crystal; symmetry; system; theory; remark; result; lab value
Al2 Ga3 N2 P3; I-4m2; neutral nitrogen on the phosphorus site (NP) (next to 4 Al), cell size N_atoms = 50; HSE06 hybrid DFT; -; "calculated widest gap near the Fermi level 0.790 eV; calculated gap between filled and empty levels 0.790 eV"; -
NaCuMnSe2; Cm; -; r2SCAN+rVV10; -; "calculated widest gap near the Fermi level 1.052 eV; calculated gap between filled and empty levels 1.052 eV"; -
Hg1 S3 Te2 Zn4; Cm; neutral tellurium self-interstitial (Te_i), cell size N_atoms = 30; HSE06 hybrid DFT; -; "calculated widest gap near the Fermi level 1.637 eV; calculated gap between filled and empty levels 1.637 eV"; -
wurtzite-stannite Cu2ZnSiS4; -; iodine on the sulfur site (IS) (site 2 of 3), 1 of 16 replaced; r2SCAN+D4; -; "calculated widest gap near the Fermi level 0.932 eV; calculated gap between filled and empty levels 0.461 eV"; undoped Cu2ZnSiS4 (wurtz-stannite, Pmn21): band gap = 2.97 eV (300 K, indirect)
BeAg2SiS4; I-4; -; HISS; -; "calculated widest gap near the Fermi level 3.978 eV; calculated gap between filled and empty levels 3.978 eV"; -
Hg1 Se1 Te4 Zn4; R3m; antimony on the mercury site (SbHg), 1 of 4 replaced; r2SCAN meta-GGA; -; "calculated widest gap near the Fermi level 0.541 eV; calculated gap between filled and empty levels 0.000 eV"; -
stannite-type Cu2CdGeTe4; -; lead on the cadmium site (PbCd), 1 of 5 replaced; HSE06 hybrid DFT; -; "calculated widest gap near the Fermi level 1.070 eV; calculated gap between filled and empty levels 1.070 eV"; -
Rb2Pt3Se4; Fmmm; K substituting for Rb, 1 in 8; HSE06 hybrid DFT; -; "calculated widest gap near the Fermi level 2.004 eV; calculated gap between filled and empty levels 2.004 eV"; -
Ba2GeTe2F2; P-4m2; -; HSE06 hybrid DFT; -; "calculated widest gap near the Fermi level 1.082 eV; calculated gap between filled and empty levels 1.082 eV"; -
As4 Ga7 P3; Imm2; -; DFT-LDA; -; "calculated widest gap near the Fermi level 0.799 eV; calculated gap between filled and empty levels 0.799 eV"; -
Cs2 Ir1 O6 Pd1; P-3m1; neutral cesium monovacancy (VCs), cell size N_atoms = 30; HSE06 hybrid DFT; not the ground state; "calculated widest gap near the Fermi level 1.453 eV; net spin moment of the cell 8 μB; largest spin moment on one atom 1.239 μB"; -
half-Heusler TiPtGe; -; lead on the germanium site (PbGe), 1 of 8 replaced; DD-RSH-CAM; -; "calculated widest gap near the Fermi level 1.280 eV; calculated gap between filled and empty levels 1.280 eV"; -
Mo2 S3 Se3 Ti1; Cm; -; HSE06+D3(BJ); doubtful; calculated widest gap near the Fermi level 0.573 eV; -
orthorhombic SiS2; -; germanium on the sulfur site (GeS), 1 of 24 replaced; HSE06+D3(BJ); -; "calculated widest gap near the Fermi level 2.871 eV; calculated gap between filled and empty levels 2.871 eV"; -
K1 Na2 O4 V1; I-42m; barium on the sodium site (Ba_Na), 1 of 8 replaced; HSE06 hybrid DFT; -; "calculated widest gap near the Fermi level 4.673 eV; calculated gap between filled and empty levels 0.000 eV; net spin moment of the cell 1 μB; largest spin moment on one atom 0.260 μB"; -
Y2Sc4InN7; C2/m; neutral N vacancy (next to 5 Sc and 1 Y), 42-atom cell; DFT (PBEsol); -; "calculated widest gap near the Fermi level 0.765 eV; calculated gap between filled and empty levels 0.000 eV"; -
F6 Ga1 In1; P-31c; neutral oxygen interstitial defect (O_i), cell size N_atoms = 48; r2SCAN meta-GGA; -; "calculated widest gap near the Fermi level 3.687 eV; calculated gap between filled and empty levels 3.687 eV"; -
Cd5 S2 Se2 Te1; P1; neutral tellurium on the selenium site (TeSe) (site 2 of 2), cell size N_atoms = 30; HSEsol; -; "calculated widest gap near the Fermi level 1.192 eV; calculated gap between filled and empty levels 1.192 eV"; -
GaAlS3; R32; -; DFT-LDA; -; "calculated widest gap near the Fermi level 1.223 eV; calculated gap between filled and empty levels 1.223 eV"; -
Al2 In1 N5 Sc2; Imm2; neutral indium on the aluminum site (InAl) (site 1 of 2), cell size N_atoms = 50; HSE06 hybrid DFT; -; "calculated widest gap near the Fermi level 2.661 eV; calculated gap between filled and empty levels 2.661 eV"; -
palmierite-type Ba3Nb2O8; R-3m; selenium on the niobium site (SeNb), 1 of 4 replaced; DFT (PBEsol); -; "calculated widest gap near the Fermi level 2.195 eV; calculated gap between filled and empty levels 0.000 eV"; -
Mg5 O8 Zn3; R-3m; cadmium on the zinc site (CdZn) (site 1 of 2), 11.1% Cd doping; HSE06 hybrid DFT; -; "calculated widest gap near the Fermi level 3.577 eV; calculated gap between filled and empty levels 3.577 eV"; -
Ba3 O5 Si1; I4/mcm; molybdenum on the silicon site (MoSi), 1 of 4 replaced; DFT (PBEsol); -; "calculated widest gap near the Fermi level 1.792 eV; calculated gap between filled and empty levels 0.118 eV"; -
monoclinic HfO2; P21/c; In substituting for Hf, 1 in 8; DD-r2SCANH; -; "calculated widest gap near the Fermi level 4.966 eV; calculated gap between filled and empty levels 1.024 eV; net spin moment of the cell 1 μB; largest spin moment on one atom 0.461 μB"; undoped HfO2 (monoclinic, P21/c): band gap = 5.8 eV